1. H-terminated diamond(111) (one H per surface C atom), band of the C-H stretch of CH bonded to three C (the higher in wavenumber of 2 such; 3 modes per cell) at the reacting site after the step C-H* + Hf(NMe2)4 → C-Hf(NMe2)3* + HNMe2, cell area 0.9 nm²: r²SCAN+rVV10 (remark: the product may have lower forms) average interatomic distance in the bonds that stretch 1.099 angstrom, Cartesian interatomic force constant along the bond 27.5 eV/Å²
2. the reactant complex of the gas-phase protolysis ScBr3 + CH3SH → Sc(CH3S)Br2 + HBr, singlet: ωB97X-D3(BJ) entropy relative to the separated reactants at 298 K and 1 bar -148.4 J/(mol K), overall charge on the first reactant's atoms by Hirshfeld (stockholder) partitioning -0.33 e
3. the first transition state in the aqueous cleavage of the Si-O bond of Si(C6H5)(OH)2-OSiH3 (a cluster model of a low-k film or a silane's monolayer) by HF2⁻, 3 further explicit waters, etchant at 1 mol/L, associative path; at this point: Si-F forms: ωB97M-V/SMD//B3LYP-D4 WBI of the Si–O bond to the leaving group 0.62, partial charge on the central Si from IAO population analysis 1.81 e, IAO partial charge of the leaving oxygen atom -1.03 e, Wiberg bond order (WBO) of the forming silicon–fluorine bond 0.22
4. the reaction AlH2Cl* → AlHCl* + H* on Al-terminated D023-ZrAl3(110): rev-vdW-DF2 Al–H distance in the transition state, breaking bond 3.00 angstrom, imaginary frequency of the transition state (magnitude, rigid slab) 273 1/cm, Bader charge on the adsorbate in the transition state (net) -1.38 e, zero-point energy correction to the forward activation energy -0.06 eV
5. α-Al2O3 (R-3c), C on O's site next to Si on Al's site, charge +2, spin 1/2, about C1 symmetry, nucleus: O with 4 Al at 1.83 to 1.99 Å, 2.51 Å from the atom with the most spin: PBEsol on HSE06 geometries ¹⁷O isotropic hyperfine coupling constant -14.2 MHz, ¹⁷O dipolar hyperfine coupling T (A∥ = a<sub>iso</sub> + 2T) -10.5 MHz, electric quadrupole interaction constant eQV_zz/h of O-17 2.20 MHz, integrated spin magnetization in the atom's Voronoi volume 0.064 electrons
6. Ru(0001) surface with a 1/4 ML p(2×2) oxygen adlayer in hcp hollow sites, Cl atom (bonded to W; one of 2 alike) of intact adsorbed WCl5, at a coverage of 0.99/nm²: RPBE ΔSCF on r²SCAN+rVV10 geometries (remark: not checked against measurements) ΔBE(Cl 2p3/2) vs. Cl bonded to H in HCl(g) (adsorbate-free surface work function Φ added) -4.79 eV
7. amorphous SiO<sub>2</sub> with an amorphous Al<sub>2</sub>O<sub>3</sub> overlayer, Si atom (bonded to 4 O at 1.58 to 1.81 Å; 2.4 Å from the defect's centre; 4.5 Å into the amorphous SiO2 from the interface) at an O vacancy (charge +2; 2.9 Å into the amorphous SiO2 from the interface) in a stack: r²SCAN ΔSCF on HSE06 geometries (remark: atoms' shifts narrowly missed their lab check; one small model of the interface; the frozen core made Si's shifts 12% too large in test molecules) Si 2p CLS vs. mean BE inside defect-free a-SiO<sub>2</sub> 2.59 eV
8. clean Si<sub>0.5</sub>Ge<sub>0.5</sub>(001)-(2×1) surface, band of the Si-H stretch of SiH bonded to two Ge and Si (one mode per cell) at the reacting site after the step Si2H6(g) → Si2H5* + H* (at the two atoms of one dimer (bare Si and bare Si)), cell area 2.5 nm²: rev-vdW-DF2 (remark: the product may have lower forms) harm. freq. 2069 1/cm
9. GaSb (gallium(III) antimonide) (F-43m), hydrostatic tensile loading: DFT-r2SCAN relative volume change at 12% mean linear strain 40.5 %, relative volume change at 14% mean linear strain 48.2 %, relative volume change at 16% mean linear strain 56.1 %, relative volume change at 18% mean linear strain 64.3 %
10. a single Cr adatom at an A step (with a square microfacet) of Co(0001): RPBE (remark: the same calculation in r2SCAN+rVV10 missed its lab check on metal adatoms; functionals disagree on its spin) adsorption energy at the step foot, relative to the free atom (negative = bound) -3.062 eV
11. OH-bearing amorphous InGaZnO<sub>4</sub> in reconstructed form, with HF added at 5.2 per nm², recoil ejection of F from the surface, 6.383 eV primary knock-on atom F, 0.69 Å deeper than the outermost atom, 1 F–Zn bond to the slab, directed along the normal toward vacuum, 1.16 nm² cell, 0 K, one simulation: r²SCAN molecular dynamics (remark: the fragment may still share charge with the slab where its flight was stopped; a learned potential made the glass) height gained by the fluorine atom after 6.78 fs 0.54 angstrom, height gained by the fluorine atom after 13.95 fs 1.08 angstrom, height gained by the fluorine atom after 20.32 fs 1.52 angstrom, height gained by the fluorine atom after 28.45 fs 2.06 angstrom, height gained by the fluorine atom after 37.25 fs 2.58 angstrom, height gained by the fluorine atom after 46.25 fs 3.06 angstrom
12. amorphous-phase Ga<sub>2</sub>O<sub>3</sub>, one Kr atom, at one cell's bottleneck, in a ring of 6 Ga and 6 O atoms, centred 1.23 Å from the nearest atom of the undisturbed glass, closest contact Kr to O 2.53 Å: transition-state theory on r²SCAN+rVV10 (remark: not checked against measurements; a learned potential made the glass; bonds of the glass change; a lower path may be missing; uncertain by an order of magnitude or more; a real film may be far more permeable) common logarithm of that cell's permeation coefficient in mol/(m s Pa) for a dilute gas at 25 °C -108.1, common logarithm of that cell's permeation coefficient in mol/(m s Pa) for a dilute gas at 200 °C -73.4, common logarithm of that cell's permeation coefficient in mol/(m s Pa) for a dilute gas at 400 °C -55.8
13. quartz (silicon(IV) oxide) (P3<sub>2</sub>21), F<sub>O</sub>-Hf<sub>Si</sub>, spin-polarized, total moment 0 μB at charge state +1 and 1 μB at charge state 0, not the lowest-energy structure but a metastable one at charge state +1: HISS (remark: it has rearranged away from the named sites; one charge is never the lowest (negative U); such values missed their lab check) E(q = +1, R<sub>eq</sub> of q = 0) − E(q = +1, R<sub>eq</sub> of q = +1) 4.08 eV, E(q = 0, R<sub>eq</sub> of q = +1) − E(q = 0, R<sub>eq</sub> of q = 0) 2.31 eV
14. a bilayer of ZrSSe (S-Zr-Se from the bottom) on ZrSe2 in AbC BcA stacking, sites lettered from the bottom, anions in capitals, strained to a common lattice: HSE06-D3(BJ) on r²SCAN+rVV10 geometries (remark: not checked against measurements) Δφ (electrostatic potential in vacuum, above minus below) -106.8 mV
15. inward diffusion of B at the Si-terminated NiSi2(111) surface, 2.0 B atoms/nm², from its most stable site up to 2.58 Å deep to that 2.58 to 5.16 Å deep: rev-vdW-DF2 (remark: not checked against measurements; a host atom moved far off its site; metastable, as a structure with a displaced host atom lies lower; a lower minimum on the outer side makes the barrier from there higher; the saddle leads to a state with a displaced host atom) effective barrier for the overall process, ZPE not included 0.90 eV, zero-point energy correction to the barrier -0.03 eV, preexponential factor A at 300 °C 7.9e+12 s⁻¹
16. monoclinic hafnium(IV) oxide (P2<sub>1</sub>/c), Ti<sub>Hf</sub>-V<sub>O</sub>, O site surrounded by 4 Hf atoms averaging 2.20 Å away, m<sub>tot</sub>(q = -1) = 1 μB, m<sub>tot</sub>(q = -2) = 2 μB: DFT-HSE06 ΔQ (-1/-2) 1.66 amu^½ Å, maximum ionic displacement between the -1 and -2 charge states 0.15 angstrom
17. reaction Sc(Me-amd)Cp2* → Sc(Me-amd)(Cp)* + (Cp)* on Al/Sc-terminated Al3Sc(111) precovered with 6.9 H per nm², 2.03 nm² cell, Me-amd: N,N'-dimethylacetamidinate: harmonic transition-state theory on r²SCAN+rVV10//rev-vdW-DF2 (remark: the same calculation in rev-vdW-DF2 missed its lab check on clean surfaces' barriers; the search may have missed a lower arrangement of the layer; the barrier may be far too high, as the top wasn't joined to the reactant; any barrier to entering the layer is left out; no saddle, as the path falls straight to the products; may be too fast, as any rise to the separated fragments isn't counted) log10 of the unblocked reaction probability per gas-surface encounter at 300 °C (no blocking by the layer) -6.8
18. hydroxylated m-ZrO<sub>2</sub>(-111) at a bridging OH coverage of 4.5 nm⁻², surface O atom (bonded to H and 2 Zr; donating an H bond to Cl; 0.2 Å below the adsorbate-free surface's top heavy atom) beside the adsorbed product of the step O-H* + TaCl5 → O-TaCl4* + HCl, at a coverage of 0.75/nm²: r²SCAN on r²SCAN+rVV10 geometries (remark: the product may have lower forms) ground-state Bader charge of O -1.34 e, final-state Bader charge of O, including the core-hole charge -1.02 e
19. clean W(110) surface, surface W atom (bonded to H and 10 W, and to C and Al of the adsorbate; 0.1 Å above the adsorbate-free surface's top heavy atom) beside intact adsorbed AlEt3, at a coverage of 0.88/nm²: r²SCAN ΔSCF on r²SCAN+rVV10 geometries (remark: its lab check passed, but had no case like this; at best metastable, as a reacted form is lower) W 4f7/2 binding energy (referenced to the Fermi level, calibrated to one measured line) 31.24 eV, W 4f7/2 relative binding energy (substrate line set to zero) -0.15 eV, initial-state term of ΔE<sub>B</sub>(W 4f7/2) relative to the substrate line 0.00 eV, W 4f7/2 core-level shift from the substrate line (final-state part only) -0.15 eV
20. In<sub>2</sub>O<sub>3</sub> with an amorphous structure, In atom (bonded to 6 O; 2.63 Å from the defect) at interstitial H (charge -1; as a hydroxyl; nearest metals In at 2.5 Å, In at 2.6 Å, In at 2.8 Å, In at 2.8 Å and In at 3.0 Å): DFT-r2SCAN (remark: such values missed their lab check, which had only other elements; a learned potential made the glass; it may ionize in a larger cell; metals trap two of the electrons, and in HSE06 such forms are almost never as stable as charge +1; includes a lasting rearrangement of the glass) ¹¹⁵In NMR quadrupolar coupling parameter C_Q -207 MHz, η (EFG) 0.81
21. Si(111), with one H on each top Si atom, etch step I2(g) → I (on a further Si) + I (on a further Si), with the surface's Si-Si parted, and Si-H formed (the first reaction of I2 near the Si-Si back bond of (*Si)3SiI), 1.15 nm² cell: rev-vdW-DF2//r²SCAN+rVV10 (remark: r2SCAN+rVV10 missed its lab check on barriers; another bond may react more easily) E<sub>a</sub> (from the adsorbed state) 0.97 eV, transition-state energy relative to the separated reactants 0.55 eV, reverse activation energy 0.31 eV, overall forward barrier (maximum energy rise between any two states in reaction order) 0.97 eV
22. a-In-Ga-O (cation ratio In:Ga = 3:1), O atom (bonded to 2 In and 1 Ga; 3.75 Å from the defect) at interstitial H (charge -1; as a hydroxyl; nearest metals In at 2.5 Å, In at 2.6 Å, In at 2.8 Å, In at 3.0 Å and In at 3.3 Å): DFT-r2SCAN (remark: such values missed their lab check; a learned potential made the glass; it may ionize in a larger cell; metals trap two of the electrons, and in HSE06 such forms are almost never as stable as charge +1) ¹⁷O quadrupole coupling C_Q (eQV_zz/h) 3.95 MHz, η (EFG) 0.64
23. amorphous In-Ga-Zn oxide (In:Ga:Zn = 1:4:1), Zn atom (neighbours O at 1.94, 1.96, 2.01, 2.14 and 2.23 Å; nearest metal Ga at 2.75 Å), defect-free, quenched sample 6: HSE06 ΔSCF on r²SCAN geometries (remark: not checked against measurements; a learned potential made the glass) Zn 2p binding energy relative to the average for zinc in the defect-free film -0.09 eV
24. a-In-Zn-O (cation ratio In:Zn = 5:1), In atom (bonded to 5 O; 3.99 Å from the defect) at interstitial H (charge -1; as H on metal; nearest metals In at 1.9 Å, In at 2.0 Å, In at 2.9 Å, Zn at 3.1 Å and Zn at 3.4 Å): LAK on r²SCAN geometries (remark: such values missed their lab check, which had only other elements; a learned potential made the glass; usually not the lowest form at this charge; the sign means little, as η is near 1) ¹¹⁵In NMR quadrupolar coupling parameter C_Q 142 MHz